## a-InGaZnO₄ (cooling rate 3 K/ps), Ga atom (bonded to 5 O; 2.96 Å from the defect) at an O vacancy (charge +2; the missing O was bonded to 3 In; nearest metals In at 1.9 Å, In at 2.3 Å, In at 2.3 Å, Ga at 3.0 Å and Ga at 3.5 Å)
r2SCAN meta-GGA results
remark: not checked against measurements; a learned potential made the glass; without the cell's charged background, about 0.2 eV higher per unit of positive charge; with the core hole its sign may differ
Ga 1s XPS binding energy shift (initial-state approximation) referenced to the mean of all Ga sites in the defect-free film: 0.24 eV
Ga 1s binding energy shift in the initial-state approximation, relative to the same atom without the defect: 0.36 eV

## amorphous mixed oxide of indium, gallium and zinc in the atomic proportions 1:1:2, Ga atom (bonded to 4 O; 3.84 Å from the defect) at an O vacancy (charge +2; the missing O was bonded to 2 In and 2 Zn; nearest metals Zn at 1.7 Å, In at 2.6 Å, Ga at 3.0 Å, Zn at 3.1 Å and Zn at 3.2 Å)
r2SCAN meta-GGA results
remark: not checked against measurements; a learned potential made the glass; includes a lasting rearrangement of the glass; without the cell's charged background, about 0.2 eV higher per unit of positive charge; with the core hole its sign may differ
Ga 1s XPS binding energy shift (initial-state approximation) referenced to the mean of all Ga sites in the defect-free film: 0.44 eV
Ga 1s binding energy shift in the initial-state approximation, relative to the same atom without the defect: 0.61 eV